DFT results

CsCdGaF6 in Imma by r2SCAN+SOC -> valence-band spin-splitting energy 0.00 meV, valence-band linear Rashba/Dresselhaus spin-splitting coefficient 0.00 eV Å, conduction-band spin splitting Δc 0.00 meV, SOC-induced spin-splitting parameter α (conduction band) 0.00 eV Å